Relaxed structures from a DFT study of an ordered alloy with Li on 1 of 16 Cu sites in Cu (Fm-3m); neutral Cu15Li cell of symmetry Im-3m, in tension along [110]

They can include metastable forms, forms that only their symmetry keeps from distorting, and reference structures, such as a clean host or a free molecule. Many lattices were held, and may come from another functional.

The crystal with its guest (Cu15Li), relaxed in r2SCAN with the lattice free:
{"group": "Im-3m", "cell": {"a": 7.153}, "sites": [["Cu", "6b", 0, 0, 0.5], ["Cu", "24h", 0, 0.2506, 0.2506], ["Li", "2a", 0, 0, 0]]}

The crystal with its guest (Cu15Li), relaxed in r2SCAN with its tensile strain held at 1% and its other strains free:
{"group": "Fmmm", "cell": {"a": 7.092, "b": 10.133, "c": 10.217}, "sites": [["Cu", "4b", 0, 0, 0.5], ["Cu", "8c", 0, 0.25, 0.25], ["Cu", "8h", 0, 0.2492, 0.5], ["Cu", "8i", 0, 0, 0.2509], ["Cu", "32p", 0.2495, 0.1253, 0.3747], ["Li", "4a", 0, 0, 0]]}

The crystal with its guest (Cu15Li), relaxed in r2SCAN with its tensile strain held at 2.5% and its other strains free:
{"group": "Fmmm", "cell": {"a": 6.999, "b": 10.158, "c": 10.368}, "sites": [["Cu", "4b", 0, 0, 0.5], ["Cu", "8c", 0, 0.25, 0.25], ["Cu", "8h", 0, 0.249, 0.5], ["Cu", "8i", 0, 0, 0.2511], ["Cu", "32p", 0.2497, 0.1254, 0.3746], ["Li", "4a", 0, 0, 0]]}

The crystal with its guest (Cu15Li), relaxed in r2SCAN with its tensile strain held at 5% and its other strains free:
{"group": "Fmmm", "cell": {"a": 6.832, "b": 10.214, "c": 10.621}, "sites": [["Cu", "4b", 0, 0, 0.5], ["Cu", "8c", 0, 0.25, 0.25], ["Cu", "8h", 0, 0.2486, 0.5], ["Cu", "8i", 0, 0, 0.2515], ["Cu", "32p", 0.25, 0.1254, 0.1254], ["Li", "4a", 0, 0, 0]]}

The crystal with its guest (Cu15Li), relaxed in r2SCAN with its tensile strain held at 10% and its other strains free:
{"group": "Fmmm", "cell": {"a": 6.408, "b": 10.413, "c": 11.127}, "sites": [["Cu", "4b", 0, 0, 0.5], ["Cu", "8c", 0, 0.25, 0.25], ["Cu", "8h", 0, 0.248, 0.5], ["Cu", "8i", 0, 0, 0.2514], ["Cu", "32p", 0.2494, 0.1254, 0.1254], ["Li", "4a", 0, 0, 0]]}

The crystal with its guest (Cu15Li), relaxed in r2SCAN with its tensile strain held at 6.25% and its other strains free:
{"group": "Fmmm", "cell": {"a": 6.739, "b": 10.249, "c": 10.748}, "sites": [["Cu", "4b", 0, 0, 0.5], ["Cu", "8c", 0, 0.25, 0.25], ["Cu", "8h", 0, 0.2485, 0.5], ["Cu", "8i", 0, 0, 0.2515], ["Cu", "32p", 0.2498, 0.1254, 0.1254], ["Li", "4a", 0, 0, 0]]}

The crystal with its guest (Cu15Li), relaxed in r2SCAN with its tensile strain held at 8.75% and its other strains free:
{"group": "Fmmm", "cell": {"a": 6.533, "b": 10.344, "c": 11.001}, "sites": [["Cu", "4b", 0, 0, 0.5], ["Cu", "8c", 0, 0.25, 0.25], ["Cu", "8h", 0, 0.2481, 0.5], ["Cu", "8i", 0, 0, 0.2515], ["Cu", "32p", 0.2495, 0.1255, 0.1254], ["Li", "4a", 0, 0, 0]]}

The crystal with its guest (Cu15Li), relaxed in r2SCAN with its tensile strain held at 8.12% and its other strains free:
{"group": "Fmmm", "cell": {"a": 6.59, "b": 10.313, "c": 10.937}, "sites": [["Cu", "4b", 0, 0, 0.5], ["Cu", "8c", 0, 0.25, 0.25], ["Cu", "8h", 0, 0.2482, 0.5], ["Cu", "8i", 0, 0, 0.2515], ["Cu", "32p", 0.2496, 0.1255, 0.1254], ["Li", "4a", 0, 0, 0]]}

The crystal with its guest (Cu15Li), relaxed in r2SCAN with its tensile strain held at 7.5% and its other strains free:
{"group": "Fmmm", "cell": {"a": 6.64, "b": 10.29, "c": 10.874}, "sites": [["Cu", "4b", 0, 0, 0.5], ["Cu", "8c", 0, 0.25, 0.25], ["Cu", "8h", 0, 0.2483, 0.5], ["Cu", "8i", 0, 0, 0.2515], ["Cu", "32p", 0.2497, 0.1254, 0.1254], ["Li", "4a", 0, 0, 0]]}

The crystal with its guest (Cu15Li), relaxed in PBEsol with the lattice free:
{"group": "Im-3m", "cell": {"a": 7.13}, "sites": [["Cu", "6b", 0, 0, 0.5], ["Cu", "24h", 0, 0.2505, 0.2505], ["Li", "2a", 0, 0, 0]]}

The crystal with its guest (Cu15Li), relaxed in PBEsol with its tensile strain held at 1% and its other strains free:
{"group": "Fmmm", "cell": {"a": 7.073, "b": 10.098, "c": 10.184}, "sites": [["Cu", "4b", 0, 0, 0.5], ["Cu", "8c", 0, 0.25, 0.25], ["Cu", "8h", 0, 0.2493, 0.5], ["Cu", "8i", 0, 0, 0.2508], ["Cu", "32p", 0.2496, 0.1253, 0.3747], ["Li", "4a", 0, 0, 0]]}

The crystal with its guest (Cu15Li), relaxed in PBEsol with its tensile strain held at 2.5% and its other strains free:
{"group": "Fmmm", "cell": {"a": 6.981, "b": 10.123, "c": 10.335}, "sites": [["Cu", "4b", 0, 0, 0.5], ["Cu", "8c", 0, 0.25, 0.25], ["Cu", "8h", 0, 0.249, 0.5], ["Cu", "8i", 0, 0, 0.2511], ["Cu", "32p", 0.2499, 0.1253, 0.3747], ["Li", "4a", 0, 0, 0]]}

The crystal with its guest (Cu15Li), relaxed in PBEsol with its tensile strain held at 5% and its other strains free:
{"group": "Fmmm", "cell": {"a": 6.818, "b": 10.171, "c": 10.587}, "sites": [["Cu", "4b", 0, 0, 0.5], ["Cu", "8c", 0, 0.25, 0.25], ["Cu", "8h", 0, 0.2486, 0.5], ["Cu", "8i", 0, 0, 0.2515], ["Cu", "32p", 0.2498, 0.1254, 0.1253], ["Li", "4a", 0, 0, 0]]}

The crystal with its guest (Cu15Li), relaxed in PBEsol with its tensile strain held at 10% and its other strains free:
{"group": "Fmmm", "cell": {"a": 6.405, "b": 10.357, "c": 11.091}, "sites": [["Cu", "4b", 0, 0, 0.5], ["Cu", "8c", 0, 0.25, 0.25], ["Cu", "8h", 0, 0.2478, 0.5], ["Cu", "8i", 0, 0, 0.2517], ["Cu", "32p", 0.249, 0.1254, 0.1252], ["Li", "4a", 0, 0, 0]]}

The crystal with its guest (Cu15Li), relaxed in PBEsol with its tensile strain held at 6.25% and its other strains free:
{"group": "Fmmm", "cell": {"a": 6.73, "b": 10.202, "c": 10.713}, "sites": [["Cu", "4b", 0, 0, 0.5], ["Cu", "8c", 0, 0.25, 0.25], ["Cu", "8h", 0, 0.2485, 0.5], ["Cu", "8i", 0, 0, 0.2516], ["Cu", "32p", 0.2496, 0.1254, 0.1253], ["Li", "4a", 0, 0, 0]]}

The crystal with its guest (Cu15Li), relaxed in PBEsol with its tensile strain held at 8.75% and its other strains free:
{"group": "Fmmm", "cell": {"a": 6.534, "b": 10.284, "c": 10.965}, "sites": [["Cu", "4b", 0, 0, 0.5], ["Cu", "8c", 0, 0.25, 0.25], ["Cu", "8h", 0, 0.2481, 0.5], ["Cu", "8i", 0, 0, 0.2516], ["Cu", "32p", 0.2492, 0.1254, 0.1253], ["Li", "4a", 0, 0, 0]]}

The crystal with its guest (Cu15Li), relaxed in PBEsol with its tensile strain held at 7.5% and its other strains free:
{"group": "Fmmm", "cell": {"a": 6.633, "b": 10.241, "c": 10.839}, "sites": [["Cu", "4b", 0, 0, 0.5], ["Cu", "8c", 0, 0.25, 0.25], ["Cu", "8h", 0, 0.2482, 0.5], ["Cu", "8i", 0, 0, 0.2517], ["Cu", "32p", 0.2494, 0.1254, 0.1253], ["Li", "4a", 0, 0, 0]]}

The crystal with its guest (Cu15Li), relaxed in RPBE with the lattice free:
{"group": "Im-3m", "cell": {"a": 7.353}, "sites": [["Cu", "6b", 0, 0, 0.5], ["Cu", "24h", 0, 0.2506, 0.2506], ["Li", "2a", 0, 0, 0]]}

The crystal with its guest (Cu15Li), relaxed in RPBE with its tensile strain held at 1% and its other strains free:
{"group": "Fmmm", "cell": {"a": 7.295, "b": 10.413, "c": 10.503}, "sites": [["Cu", "4b", 0, 0, 0.5], ["Cu", "8c", 0, 0.25, 0.25], ["Cu", "8h", 0, 0.2492, 0.5], ["Cu", "8i", 0, 0, 0.2508], ["Cu", "32p", 0.2495, 0.1253, 0.3747], ["Li", "4a", 0, 0, 0]]}

The crystal with its guest (Cu15Li), relaxed in RPBE with its tensile strain held at 2.5% and its other strains free:
{"group": "Fmmm", "cell": {"a": 7.204, "b": 10.437, "c": 10.659}, "sites": [["Cu", "4b", 0, 0, 0.5], ["Cu", "8c", 0, 0.25, 0.25], ["Cu", "8h", 0, 0.249, 0.5], ["Cu", "8i", 0, 0, 0.2511], ["Cu", "32p", 0.2497, 0.1254, 0.3746], ["Li", "4a", 0, 0, 0]]}

The crystal with its guest (Cu15Li), relaxed in RPBE with its tensile strain held at 5% and its other strains free:
{"group": "Fmmm", "cell": {"a": 7.036, "b": 10.489, "c": 10.919}, "sites": [["Cu", "4b", 0, 0, 0.5], ["Cu", "8c", 0, 0.25, 0.25], ["Cu", "8h", 0, 0.2486, 0.5], ["Cu", "8i", 0, 0, 0.2513], ["Cu", "32p", 0.25, 0.1254, 0.1254], ["Li", "4a", 0, 0, 0]]}

The crystal with its guest (Cu15Li), relaxed in RPBE with its tensile strain held at 10% and its other strains free:
{"group": "Fmmm", "cell": {"a": 6.635, "b": 10.651, "c": 11.439}, "sites": [["Cu", "4b", 0, 0, 0.5], ["Cu", "8c", 0, 0.25, 0.25], ["Cu", "8h", 0, 0.2479, 0.5], ["Cu", "8i", 0, 0, 0.2515], ["Cu", "32p", 0.2492, 0.1254, 0.1254], ["Li", "4a", 0, 0, 0]]}

The crystal with its guest (Cu15Li), relaxed in RPBE with its tensile strain held at 6.25% and its other strains free:
{"group": "Fmmm", "cell": {"a": 6.949, "b": 10.519, "c": 11.049}, "sites": [["Cu", "4b", 0, 0, 0.5], ["Cu", "8c", 0, 0.25, 0.25], ["Cu", "8h", 0, 0.2484, 0.5], ["Cu", "8i", 0, 0, 0.2514], ["Cu", "32p", 0.2499, 0.1254, 0.1254], ["Li", "4a", 0, 0, 0]]}

The crystal with its guest (Cu15Li), relaxed in RPBE with its tensile strain held at 8.75% and its other strains free:
{"group": "Fmmm", "cell": {"a": 6.753, "b": 10.593, "c": 11.309}, "sites": [["Cu", "4b", 0, 0, 0.5], ["Cu", "8c", 0, 0.25, 0.25], ["Cu", "8h", 0, 0.248, 0.5], ["Cu", "8i", 0, 0, 0.2512], ["Cu", "32p", 0.2495, 0.1255, 0.1255], ["Li", "4a", 0, 0, 0]]}

The crystal with its guest (Cu15Li), relaxed in RPBE with its tensile strain held at 7.5% and its other strains free:
{"group": "Fmmm", "cell": {"a": 6.857, "b": 10.549, "c": 11.179}, "sites": [["Cu", "4b", 0, 0, 0.5], ["Cu", "8c", 0, 0.25, 0.25], ["Cu", "8h", 0, 0.2483, 0.5], ["Cu", "8i", 0, 0, 0.2514], ["Cu", "32p", 0.2497, 0.1254, 0.1254], ["Li", "4a", 0, 0, 0]]}
